First-principles data

low-cristobalite SiO2(101) with 4.9 single silanol groups per square nanometre, reaction O-WCl4* + Si2H6 → O-WHCl3* + SiH2(SiH3)Cl (ligand swap with a co-reactant; following O-H* + WCl5 → O-WCl4* + HCl; the grafted W is bonded to one O and one OH of the surface), 1.63 nm² simulation cell by rev-vdW-DF2//r2SCAN+rVV10 (remark: not checked against measurements; the reference surface relaxed to a lower form) → adsorption energy of the reactant before it reacts (negative values mean binding) -0.33 eV, overall reaction energy, from separated reactants to separated products 0.40 eV, E(separated products, best site found) − E(separated reactants) 0.36 eV, reaction energy to the adsorbed product state, referenced to the separated reactants, before desorption -0.10 eV, energy of desorption of the gaseous product 0.50 eV
a free-standing (001) film of 6 cation layers cut from monoclinic (P21/c) Hf0.5Zr0.5O2, Hf and Zr in alternate planes, 2×1 cell, bare, doped with 1 Mg for Hf and 1 O vacancy per 53 Å² cell, dopants in the outermost cation layer at the face with the lower vacuum level before doping by PBEsol on r2SCAN+rVV10 geometries (remark: the same calculation in r2SCAN+rVV10 missed its lab check) → E_seg, energy with the dopant at the segregated site minus that with it at the film center -1.475 eV per Mg
Sn solute atom at the Σ3 (111) symmetric tilt grain boundary about [1-10] in fcc Rh, 1 solute atom per 0.75 nm² by GGA-PBEsol (remark: the same calculation in r2SCAN missed its lab check) → minimum segregation energy over all sites, relative to a substitutional site in bulk Rh (negative if bound) -0.04 eV
a-In-Ga-O (cation ratio In:Ga = 3:1), O atom (bonded to 4 In; 3.11 Å from the defect) at interstitial H (charge +1; as a hydroxyl; nearest metals In at 2.4 Å, In at 2.6 Å, In at 2.6 Å, In at 2.8 Å and In at 2.9 Å) by r²SCAN (remark: such values missed their lab check; a learned potential made the glass) → ¹⁷O quadrupolar coupling constant C_Q 1.78 MHz, quadrupolar asymmetry parameter ηQ 0.44
Sr-Sn co-doped h-BN-like GaN (4.17% Sr, 4.17% Sn of cation sites), constrained to be planar, zero stress, one Ga44Sr2Sn2N48 special quasirandom structure (SQS) by HSE06 on r2SCAN+rVV10 geometries (remark: not checked against measurements) → ΔE_VBM with respect to the wurtzite phase (aligned at anion sites) 0.30 eV, CBO with respect to the wurtzite phase (anion-aligned, positive if higher than in wurtzite) -0.05 eV
complex formation equilibrium NH2OH + [Co(NH2OH)2(H2O)4]²⁺ ⇌ [Co(NH2OH)3(H2O)3]²⁺ + H2O in aqueous medium, ligand, in any protonation state: hydroxylamine by r2SCAN-D4/SMD//B3LYP-D4 with no outer waters (remark: the same calculation in ωB97M-V/SMD missed its lab check; the method's mean absolute error on like measurements is 10.1 log units) → log10 of the stability constant at 25 °C 2.3
zircon-type ZrSiO4, O vacancy, charge +1, spin 1/2, about Cs symmetry, nucleus: Zr with 7 O at 2.03 to 2.27 Å, 3.78 Å from the atom with the most spin by DD-PBE0 on HSE06 geometries (remark: this charge is never the stable one; the isotropic part lacks core polarization) → b(⁹¹Zr) (axial hf coupling, A∥ = a + 2b) -4.06 MHz
adsorbate-free Pt(111), surface Pt atom (bonded to H and 9 Pt; 0.1 Å above the adsorbate-free surface's top heavy atom; one of 3 alike) beside the adsorbed product of the step NH3 → NH2* + H* (NH3 dissociates at a bond to H), surface coverage 0.94 nm⁻² by r2SCAN ΔSCF on r2SCAN+rVV10 geometries (remark: the program warned about the relaxation's electronic state; the product may have lower forms) → Pt 4f7/2 binding energy (referenced to the Fermi level, calibrated to one measured line) 70.87 eV, Pt 4f7/2 core-level shift with respect to the substrate line -0.19 eV, initial-state contribution to the Pt 4f7/2 core-level shift relative to the substrate peak -0.40 eV, final-state contribution to the Pt 4f7/2 core-level shift relative to the substrate peak 0.21 eV